Calculated properties

a-HfO$_{2}$ (6.7 OH/nm²), inhibitor layer of (dimethylamino)dimethyl(3,3,3-trifluoropropyl)silane (bound by SiMe2(C2H4CF3)(NMe2) + H* → SiC5H10F3* + C2H7N), 1.19 nm² cell, 0.8 molecules per nm² by r2SCAN+rVV10 (remark: one patch of a glass that a learned potential made) -> average silicon–oxygen distance for the bonds that attach the adsorbate to the surface 1.63 Å, mean Bader charge summed over the atoms of a molecule's largest adsorbed fragment 0.79 e, difference in cell dipole moment, inhibited minus uninhibited surface (positive if its positive end points outward) 0.06 e Å
bare Ru(0001) surface, bis(cyclopentadienyl)dimethylhafnium adsorbed on a full inhibitor layer of acetic acid (bound by AcOH → C2H3O2* + ½ H2; 7.6 per nm²), 1.57 nm² cell, gas at 10 Pa by transition-state theory on r2SCAN+rVV10 (remark: not checked against measurements; with estimated vibrations) -> log10(equilibrium coverage) of the molecularly adsorbed species at 250 °C, as a fraction of sites and with reactions neglected -10.2
TiN (100), bare, (cyclopentadienyl)tris(dimethylamido)zirconium adsorbed on a full inhibitor layer of aniline (bound by aniline → C6H6N* + ½ H2; 4.5 per nm²), 1.78 nm² cell by r2SCAN+rVV10 (remark: its electronic state is in doubt) -> shortest H–C distance between the molecule and an inhibitor (H in the molecule, C in the inhibitor) 2.67 Å, vertical position of the precursor's Zr atom relative to the topmost non-hydrogen atom of the unperturbed layer, positive above 4.0 Å, net charge of the adsorbed molecule by Bader charge analysis 0.00 e
bare W(110) surface, reaction MoF6 → MoF5* + F* at a full inhibitor layer of butanethiol (bound by BuSH → C4H9S* + ½ H2; 6.1 per nm²), less one molecule per cell,, 1.48 nm² cell, gas at 10 Pa by transition-state theory on r2SCAN+rVV10 (remark: not checked against measurements; an unconfirmed saddle; the inhibitors move aside, over an unknown barrier; the reference layer relaxed to a lower form; with estimated vibrations) -> E$_{a}$(from adsorbed state, 400 °C) in the Arrhenius rate law 0.33 eV, log10 of the prefactor of the reaction from the adsorbed state in s⁻¹ at 400 °C 13.2, log10 of the first-order rate constant for reaction of the adsorbed species, in s⁻¹, at 400 °C 10.8, common logarithm of the rate coefficient for the reverse process (per second) at 400 °C 6.3, lg(r$_{f}$ / s⁻¹) per site, reverse reaction excluded, T = 400 °C 4.1
amorphous SiO2 with 4.1 OH per nm², HfCl4 adsorbed on a full inhibitor layer of phenol (bound by phenol + OH* → C6H5O* + H2O; 4.1 per nm²), 1.45 nm² cell by rev-vdW-DF2//r2SCAN+rVV10 (remark: not checked against measurements; one patch of a glass that a learned potential made; the slab has a lower form) -> adsorption energy for molecular (undissociated) adsorption, negative if favourable -0.46 eV